| Crystal | Space group | Theory | ΔH_f [eV per atom] |
|---|---|---|---|
| tetragonal F6NaPbRh | No. 102 | r²SCAN | -2.33 |
| monoclinic AuSe3TlZr | No. 11 | r²SCAN+rVV10 | -0.91 |
| monoclinic CoGe2 | No. 12 | r²SCAN | 0.04 |
| CsCl-type CaPd | Pm-3m | r²SCAN | -0.66 |
| triclinic MnNa4O6Sb | No. 1 | r²SCAN+U | -1.95 |
| monoclinic NpO6Rb2Y2 | No. 12 | r²SCAN+U | -3.17 |
| Ir4Sn3Ge | Pm | r²SCAN | -0.24 |
| rhombohedral I8K3PuRb3 | No. 166 | r²SCAN+U | -1.67 |
| tetragonal LaSc3Zn4 | No. 123 | r²SCAN | -0.32 |
| Y2Pd3Al5 | Cmc21 | r²SCAN | -0.82 |
| monoclinic Al2Ca3Cu4 | No. 12 | r²SCAN | -0.26 |
| rhombohedral Ce3Se8Tl3Zr | No. 166 | r²SCAN+rVV10 | -1.55 |
| orthorhombic AlLa2Mg | No. 44 | r²SCAN | -0.23 |
| tetragonal CoFeScSi2 | No. 119 | r²SCAN | -0.59 |
| V3Br7Cl | P3m1 | r²SCAN+U+rVV10 | -1.13 |
| monoclinic BaF10Ti2 | No. 15 | r²SCAN | -3.81 |
| Rh2MnIn | P4/mmm | r²SCAN | -0.50 |
| monoclinic IrO6Ra2Rb | No. 14 | r²SCAN | -1.80 |
| tetragonal Al5Co2Hf | No. 139 | r²SCAN | -0.48 |
| orthorhombic Am2MnO7Sb | No. 74 | r²SCAN+U | -2.60 |
| monoclinic Mg2MoNa3O6 | No. 12 | r²SCAN+U | -2.35 |
| monoclinic Ag2FeSc8 | No. 12 | r²SCAN | -0.10 |
| hexagonal C3SnZr4 | No. 194 | r²SCAN | -0.96 |
| NiZnGe | F-43m | r²SCAN | -0.16 |
| Pu2BrCl5 | Pm | r²SCAN+U | -2.38 |
| Pt2Cu3 | C2/m | r²SCAN | -0.14 |
| tetragonal SeTiZr | No. 129 | r²SCAN | -0.97 |
| La2Al3Si2 | C2/m | r²SCAN | -0.50 |
| monoclinic K2LaS4Y | No. 10 | r²SCAN+rVV10 | -2.19 |
| cubic Br6Hg7P4Sn | No. 198 | r²SCAN+rVV10 | -0.42 |
| trigonal H6IrPbRb | No. 156 | r²SCAN | -0.20 |
| hexagonal AlB6Hf2 | No. 191 | r²SCAN | -0.66 |